First-principles data

am-Ga$_{2}$O$_{3}$, Ga atom (bonded to 4 O at 1.82 to 1.88 Å) (the higher in coupling of 2 such), undefected host, quenched structure no. 6 by r2SCAN with semicore states (remark: such values missed their lab check; a learned potential made the glass) -> nuclear quadrupole coupling constant C_Q of ⁷¹Ga 14.8 MHz
amorphous Ga-Zn oxide (Ga:Zn = 2:1), Ga atom (with a share of the trapped electrons; neighbours O at 1.88, 1.89 and 1.95 Å; nearest metal Ga at 2.62 Å; 1.5 Å from the defect) at an O vacancy (charge 0; the missing O was bonded to 2 Ga and 1 Zn; nearest metals Ga at 1.5 Å, Ga at 1.5 Å, Zn at 2.3 Å, Ga at 2.9 Å and Ga at 3.3 Å) by r²SCAN (remark: such values missed their lab check; a learned potential made the glass) -> nuclear quadrupole coupling constant C_Q of ⁷¹Ga 17.6 MHz, EFG asymmetry parameter η 0.74
Ga-Zn-O in the amorphous phase (Ga:Zn at. ratio 5:1), Ga atom (bonded to 4 O; 2.90 Å from the defect) at an O vacancy holding one H (charge -1; as H on metal; the missing O was bonded to 2 Ga and 1 Zn; nearest metals Ga at 1.6 Å, Ga at 1.6 Å, Zn at 2.3 Å, Ga at 2.9 Å and Ga at 3.1 Å) by r²SCAN (remark: such values missed their lab check; a learned potential made the glass; metals trap two of the electrons) -> nuclear quadrupole coupling constant C_Q of ⁷¹Ga 15.8 MHz, EFG asymmetry parameter η 0.47
amorphous In-Ga-Zn-O (In:Ga:Zn = 1:3:2), Ga atom (bonded to 4 O; 3.24 Å from the defect) at an O vacancy with one H 3.9 Å away (charge -1; as H on metal; the missing O was bonded to 2 Ga and 1 Zn; the metals nearest to the vacant site are Zn at 1.2 Å, Ga at 1.8 Å, Ga at 2.2 Å, Zn at 3.1 Å and Zn at 3.6 Å) by HSE06 on r2SCAN geometries (remark: such values missed their lab check; a learned potential made the glass; metals trap two of the electrons, and in HSE06 such forms are almost never as stable as charge +1; includes a lasting rearrangement of the glass) -> nuclear quadrupole coupling constant C_Q of ⁷¹Ga -18.9 MHz
amorphous In-Ga-Zn-O (In:Ga:Zn = 10:1:1), Ga atom (neighbours O at 1.80, 1.87, 1.87 and 1.88 Å; nearest metal In at 3.09 Å; 2.67 Å from the defect) at interstitial H (charge +1; as a hydroxyl; nearest metals In at 2.6 Å, Ga at 2.7 Å, In at 2.7 Å, In at 3.3 Å and In at 3.4 Å) by HSE06 on r2SCAN geometries (remark: such values missed their lab check; a learned potential made the glass; includes a lasting rearrangement of the glass) -> nuclear quadrupole coupling constant C_Q of ⁷¹Ga 24.5 MHz, EFG asymmetry parameter η 0.83
amorphous In-Ga-Zn-O (In:Ga:Zn = 1:3:6), Ga atom (bonded to 4 O; 3.44 Å from the defect) at interstitial H (charge -1; as H on metal; nearest metals Zn at 1.6 Å, Zn at 1.8 Å, Ga at 2.5 Å, Zn at 3.1 Å and Zn at 3.3 Å) by HSE06 on r2SCAN geometries (remark: such values missed their lab check; a learned potential made the glass; usually not the lowest form at this charge) -> nuclear quadrupole coupling constant C_Q of ⁷¹Ga 16.3 MHz
In-Ga-O in the amorphous phase (In:Ga at. ratio 1:5), Ga atom (bonded to 4 O at 1.79 to 1.93 Å), undefected host, quenched structure no. 5 by LAK on r2SCAN geometries (remark: such values missed their lab check; a learned potential made the glass) -> nuclear quadrupole coupling constant C_Q of ⁷¹Ga -27.1 MHz
Ga-Zn-O in the amorphous phase (Ga:Zn at. ratio 1:5), Ga atom (bonded to 4 O at 1.83 to 1.86 Å) (the higher in coupling of 2 such), undefected host, quenched structure no. 4 by LAK on r2SCAN geometries (remark: such values missed their lab check; a learned potential made the glass) -> nuclear quadrupole coupling constant C_Q of ⁷¹Ga -13.4 MHz
amorphous In-Ga-Zn oxide (In:Ga:Zn = 1:4:1), Ga atom (bonded to 4 O; 2.77 Å from the defect) at an O vacancy holding two H (charge +2; as one H on metal and a hydroxyl; the missing O was bonded to 2 Ga and 1 Zn; nearest metals Ga at 1.8 Å, Ga at 1.9 Å, Zn at 2.6 Å, Ga at 2.9 Å and Ga at 3.7 Å) by r²SCAN (remark: such values missed their lab check; a learned potential made the glass) -> nuclear quadrupole coupling constant C_Q of ⁷¹Ga -18.2 MHz, EFG asymmetry parameter η 0.19
amorphous In-Ga-Zn-O (In:Ga:Zn = 2:3:1), Ga atom (bonded to 4 O; 3.22 Å from the defect) at an O vacancy holding one H (charge +1; as H on metal; the missing O was bonded to 2 Ga and 1 Zn; nearest metals Ga at 1.7 Å, Zn at 2.2 Å, Ga at 2.2 Å, Zn at 2.8 Å and Ga at 3.2 Å) by LAK on r2SCAN geometries (remark: such values missed their lab check; a learned potential made the glass; includes a lasting rearrangement of the glass) -> nuclear quadrupole coupling constant C_Q of ⁷¹Ga 14.8 MHz
In-Ga-O in the amorphous phase (In:Ga at. ratio 3:1), Ga atom (bonded to 4 O; 2.78 Å from the defect) at interstitial H (charge +1; as a hydroxyl; nearest metals In at 2.4 Å, In at 2.6 Å, Ga at 2.8 Å, In at 2.8 Å and In at 3.0 Å) by r²SCAN (remark: such values missed their lab check; a learned potential made the glass; includes a lasting rearrangement of the glass) -> nuclear quadrupole coupling constant C_Q of ⁷¹Ga 26.1 MHz, EFG asymmetry parameter η 0.30
In-Ga-O in the amorphous phase (In:Ga at. ratio 1:2), Ga atom (bonded to 5 O; 3.42 Å from the defect) at interstitial H (charge -1; as H on metal; nearest metals Ga at 1.7 Å, Ga at 1.9 Å, In at 3.3 Å, Ga at 3.4 Å and Ga at 3.4 Å) by LAK on r2SCAN geometries (remark: such values missed their lab check; a learned potential made the glass; usually not the lowest form at this charge) -> nuclear quadrupole coupling constant C_Q of ⁷¹Ga -25.2 MHz
amorphous In-Ga oxide (In:Ga = 1:1), Ga atom (bonded to 4 O at 1.82 to 1.87 Å), defect-free, quenched sample 7 by LAK on r2SCAN geometries (remark: such values missed their lab check; a learned potential made the glass) -> nuclear quadrupole coupling constant C_Q of ⁷¹Ga 11.9 MHz
amorphous In-Ga-Zn-O (In:Ga:Zn = 3:1:2), Ga atom (bonded to 4 O; 3.76 Å from the defect) at two interstitial H from a split H2 (charge 0; as one H on metal and a hydroxyl; the metals nearest to either H are Zn at 1.6 Å, Zn at 1.9 Å, Ga at 2.3 Å, Zn at 2.5 Å and In at 2.7 Å) by r²SCAN (remark: such values missed their lab check; a learned potential made the glass; includes a lasting rearrangement of the glass) -> nuclear quadrupole coupling constant C_Q of ⁷¹Ga -15.2 MHz, EFG asymmetry parameter η 0.89
amorphous In-Ga oxide (In:Ga = 2:1), Ga atom (with a share of the trapped electrons; neighbours O at 1.90, 1.90 and 1.91 Å; nearest metal In at 2.76 Å; 1.7 Å from the defect) at an O vacancy holding one H (charge -1; as H on metal; the missing O was bonded to 1 In and 2 Ga; nearest metals Ga at 1.7 Å, Ga at 1.9 Å, In at 1.9 Å, In at 3.2 Å and In at 3.3 Å) by LAK on r2SCAN geometries (remark: such values missed their lab check; a learned potential made the glass; it may ionize in a larger cell; metals trap two of the electrons, and in HSE06 such forms are almost never as stable as charge +1) -> nuclear quadrupole coupling constant C_Q of ⁷¹Ga 17.0 MHz, EFG asymmetry parameter η 0.78
Ga-Zn-O in the amorphous phase (Ga:Zn at. ratio 1:1), Ga atom (bonded to 4 O; 2.82 Å from the defect) at interstitial H (charge +1; as a hydroxyl; nearest metals Zn at 2.5 Å, Ga at 2.5 Å, Zn at 2.5 Å, Zn at 2.6 Å and Ga at 2.8 Å) by HSE06 on r2SCAN geometries (remark: such values missed their lab check; a learned potential made the glass; includes a lasting rearrangement of the glass) -> nuclear quadrupole coupling constant C_Q of ⁷¹Ga 19.0 MHz
amorphous In-Ga-Zn-O (In:Ga:Zn = 3:1:1), Ga atom (bonded to 4 O; 3.47 Å from the defect) at an O vacancy with one H 2.2 Å away (charge -1; as H on metal; the missing O was bonded to 4 In; the metals nearest to the vacant site are In at 1.8 Å, In at 2.0 Å, In at 2.4 Å, In at 2.6 Å and In at 3.7 Å) by LAK on r2SCAN geometries (remark: such values missed their lab check; a learned potential made the glass; it may ionize in a larger cell; metals trap two of the electrons, and in HSE06 such forms are almost never as stable as charge +1) -> nuclear quadrupole coupling constant C_Q of ⁷¹Ga 12.3 MHz
amorphous In-Ga-Zn oxide (In:Ga:Zn = 2:1:2), Ga atom (bonded to 4 O; 3.20 Å from the defect) at an O vacancy holding one H (charge +1; as H on metal; the missing O was bonded to 2 In and 1 Ga; nearest metals In at 2.0 Å, Ga at 2.0 Å, In at 2.1 Å, Ga at 3.2 Å and Zn at 3.6 Å) by LAK on r2SCAN geometries (remark: such values missed their lab check; a learned potential made the glass; includes a lasting rearrangement of the glass) -> nuclear quadrupole coupling constant C_Q of ⁷¹Ga 31.0 MHz
amorphous In-Ga-Zn oxide (In:Ga:Zn = 1:2:1), Ga atom (with a share of the trapped electrons; neighbours O at 1.92, 1.92 and 1.99 Å; nearest metal Zn at 2.44 Å; 1.73 Å from the defect) at an O vacancy holding one H (charge -1; as H on metal; the missing O was bonded to 2 In and 1 Ga; nearest metals Zn at 1.6 Å, Ga at 1.7 Å, In at 2.3 Å, In at 2.5 Å and In at 3.7 Å) by r²SCAN (remark: such values missed their lab check; a learned potential made the glass; metals trap two of the electrons, and in HSE06 such forms are almost never as stable as charge +1) -> nuclear quadrupole coupling constant C_Q of ⁷¹Ga -26.5 MHz, EFG asymmetry parameter η 0.72
amorphous In-Ga-Zn-O (In:Ga:Zn = 3:2:1), Ga atom (bonded to 4 O; 3.68 Å from the defect) at an O vacancy (charge 0; the missing O was bonded to 1 In, 1 Ga and 2 Zn; nearest metals In at 1.7 Å, Zn at 1.9 Å, Zn at 2.2 Å, Ga at 2.6 Å and In at 3.6 Å) by LAK on r2SCAN geometries (remark: such values missed their lab check; a learned potential made the glass; includes a lasting rearrangement of the glass) -> nuclear quadrupole coupling constant C_Q of ⁷¹Ga 5.2 MHz
amorphous In-Ga-Zn oxide (In:Ga:Zn = 1:1:2), Ga atom (bonded to 4 O at 1.83 to 1.91 Å) (the lower in coupling of 2 such), defect-free, quenched sample 8 by r2SCAN with semicore states (remark: such values missed their lab check; a learned potential made the glass) -> nuclear quadrupole coupling constant C_Q of ⁷¹Ga -11.3 MHz
amorphous In-Ga-Zn-O (In:Ga:Zn = 4:1:1), Ga atom (bonded to 5 O at 1.91 to 1.99 Å), undefected host, quenched structure no. 5 by r2SCAN with semicore states (remark: such values missed their lab check; a learned potential made the glass) -> nuclear quadrupole coupling constant C_Q of ⁷¹Ga 11.1 MHz
amorphous Ga-Zn oxide (Ga:Zn = 1:2), Ga atom (bonded to 4 O; 3.79 Å from the defect) at an O vacancy with one H 4.0 Å away (charge -1; as H on metal; the missing O was bonded to 1 Ga and 2 Zn; the metals nearest to the vacant site are Zn at 1.4 Å, Zn at 1.7 Å, Ga at 2.1 Å, Ga at 3.1 Å and Zn at 3.2 Å) by HSE06 on r2SCAN geometries (remark: such values missed their lab check; a learned potential made the glass; metals trap two of the electrons, and in HSE06 such forms are almost never as stable as charge +1) -> nuclear quadrupole coupling constant C_Q of ⁷¹Ga -19.5 MHz